Simulation summary

| Compound | System | Functional | Remark | min. d(F–Ta), adsorbate F to surface Ta [angstrom] | min. d(Si–N), adsorbate Si to surface N [angstrom] | Largest-magnitude change in Si-F bond length on adsorption (signed) [angstrom] |
|---|---|---|---|---|---|---|
| SiF2 adsorbed on bare cubic TaN(100), distorted | coverage 0.65 per nm², intact | r²SCAN+rVV10 | the thin slab distorts; the surface is metastable, as it has a lower form; a bond of the surface opens | 2.27 | 1.66 | 0.084 |